First-principles data

crystal  case  method  remark  calculated gap of the thin slab with its surface states (at the transition state) [eV]
bare α-quartz SiO2(0001), closed by siloxane bridges  reaction N2H4 → NHNH2* + H* (dissociative adsorption), 1.44 nm² cell  r2SCAN+rVV10  one edge is a state of the slab's back; the saddle covers only part of the step; the saddle may be that of another motion  3.83